Simulation summary

ordered Hf0.5Zr0.5O2 in Pc, no. 7, pair made of a W atom occupying a Hf lattice site and a vacant O site, polar orthorhombic phase, Hf and Zr in alternate (001) planes, charge 0, spin 1, on the O site with 2 Hf and 2 Zr at a mean 2.19 Å, about C1 symmetry, nucleus: W with 6 O at 2.07 to 2.17 Å, part of the defect and with the most spin | PBEsol on HSE06 geometries (remark: transition-metal guests' couplings missed their lab check; much of the isotropic part may be the PAW potential's error; the PAW potential made test molecules' isotropic parts too large; the orbital term is left out, and may be large; the isotropic part lacks core polarization) | ¹⁸³W isotropic hyperfine coupling constant -92.8 MHz
monoclinic hafnium(IV) oxide, pair made of a Ba atom occupying a Hf lattice site and a W atom occupying a Hf lattice site, charge -2, spin 1, about C1 symmetry, nucleus: W with 7 O at 1.94 to 2.27 Å, part of the defect and with the most spin | PBEsol on HSE06 geometries (remark: transition-metal guests' couplings missed their lab check; much of the isotropic part may be the PAW potential's error; the PAW potential made test molecules' isotropic parts too large; the orbital term is left out, and may be large; the isotropic part lacks core polarization) | ¹⁸³W isotropic hyperfine coupling constant -106 MHz